First-principles data

Within DFT (r2SCAN), Mg3Se2S [P-3m1] is found to have an ε_elec from r2SCAN of 5.47.

Within DFT (r2SCAN), MgThN2 [Imma] is found to have an ε_elec from r2SCAN of 6.81.

Within DFT (r2SCAN), AgCdInSe3 [Cm] is found to have an ε_elec from r2SCAN of 8.32.

CsAgZrSeS2 [P21/m] was studied in DFT (r2SCAN), where its ε_elec from r2SCAN equals 6.11.